Simulation summary

H_i in amorphous InGaZnO4 generated with a cooling rate of 3 K/ps, -1 charge state, Zn–OH–In hydroxyl, d(Zn–O) = 1.92 Å, d(In–O) = 2.31 Å, d(H···O) = 1.89 Å to the next O by r²SCAN (remark: a learned potential made the glass; this method's wavenumbers just missed their lab check) -> O-H stretching frequency in the harmonic approximation 3628 1/cm, R_O-H 0.969 Å, q_Bader(H) 0.57 e